{"formula": "Y₂Zn₁₅Ga₂", "sg": "R3̄m", "xc": "r2SCAN meta-GGA", "atomic volume [Å³ per atom]": 16}
{"formula": "Pt₂Ga₃Ge", "sg": "Pnma", "xc": "r2SCAN meta-GGA", "E_f [eV/atom]": -0.6}
{"formula": "MgAs2Te4", "sg": "R-3m", "xc": "r2SCAN+rVV10", "ρ [g/cc]": 5.82, "E_compound − E_competing phases [meV per atom]": 55, "cohesive energy [eV/atom]": 2.82}
{"formula": "strontium lutetium oxide", "sg": "Cmcm", "xc": "r2SCAN meta-GGA", "B0 [GPa]": 139}
{"formula": "Y₂ScS₃", "sg": "P6₃/mmc", "xc": "r2SCAN meta-GGA", "shear modulus μ [GPa]": 50, "tensile modulus [GPa]": 129}
{"formula": "GeAs₂Se₄", "sg": "R3̄m", "xc": "r2SCAN+rVV10", "net magnetization [μB/atom]": 0.0}
{"formula": "Lu2Ni2O7", "sg": "Fd-3m", "xc": "r2SCAN+U", "shear modulus μ [GPa]": 125, "tensile modulus [GPa]": 316}
{"formula": "Ga₃BN₄(101̄) surface", "sg": "Cm", "xc": "r2SCAN meta-GGA", "surface energy γ [J/m2]": 1.6}